formula, space group, method, result
ScHfNi2, Fm-3m, r²SCAN, reflectance at a wavelength of 450 nm 41 %; reflectance at a wavelength of 550 nm 39 %; reflectance at a wavelength of 633 nm 35 %; reflectance at a wavelength of 650 nm 35 %
Sc2CoGaSe, P4/nmm, r²SCAN, incompressibility 88 GPa